Computed values

Formula  Case  Theory  Remark  Dispersion (1 s.d.) of gallium 2p core-level shifts among the 14 such sites occupied by gallium [eV]
low-density a-InGaZnO₄ model with ρ = 5.53 g·cm⁻³  nearest metal to an H on metal at an O vacancy holding one H (charge -1; with two electrons trapped on metals)  HSE06 ΔSCF on r²SCAN geometries  not checked against measurements; a learned potential made the glass; some sites may ionize in a larger cell; some sites aren't minima in HSE06; some sites include a lasting rearrangement of the glass; most sites are probably less stable than at charge +1  0.38